{"formula": "OsFeNi6", "sg": "C2/m", "xc": "DFT-PBEsol", "remark": "doubtful: it includes the strain energy of another functional's geometry", "formation energy from the elements [eV/atom]": 0.04}
{"formula": "AuAg12In3", "sg": "Pmmm", "xc": "DFT-PBEsol", "formation energy from the elements [eV/atom]": -0.06}
{"formula": "Nb2Mo2S5Se3", "sg": "P3m1", "xc": "SevenNet-l3i5 (machine-learned potential)", "remark": "doubtful: it includes the strain energy of another functional's geometry", "formation energy from the elements [eV/atom]": -0.82}
{"formula": "ordered Ge₁.₅Si₁.₅N₄", "sg": "Pm", "xc": "DFT-PBE", "remark": "doubtful: it includes the strain energy of another functional's geometry", "formation energy from the elements [eV/atom]": -0.54}
{"formula": "CuO2", "sg": "Cmcm", "xc": "PBE+D3(BJ)", "formation energy from the elements [eV/atom]": -0.02}
{"formula": "P₃Sb", "sg": "Pm", "xc": "DFT-PBEsol", "formation energy from the elements [eV/atom]": 0.10}
{"formula": "LiBiCr4O8", "sg": "Imm2", "xc": "DFT-PBEsol", "formation energy from the elements [eV/atom]": -1.86}
{"formula": "SbBN₂", "sg": "P3m1", "xc": "PET-OMAD-S (machine-learned potential)", "formation energy from the elements [eV/atom]": 0.28}
{"formula": "ruthenium titanium vanadium oxide RuTiV₂O₈", "sg": "Imm2", "xc": "DFT (LDA)", "formation energy from the elements [eV/atom]": -2.55}
{"formula": "intermetallic MgMnBi₂", "sg": "P4/nmm", "xc": "DFT-PBEsol", "formation energy from the elements [eV/atom]": 0.13}
{"formula": "TlGaPAs", "sg": "Pmm2", "xc": "DFT-PBE", "formation energy from the elements [eV/atom]": -0.09}
{"formula": "WReS₃Te", "sg": "P3m1", "xc": "DFT (LDA)", "remark": "doubtful: it includes the strain energy of another functional's geometry", "formation energy from the elements [eV/atom]": -0.47}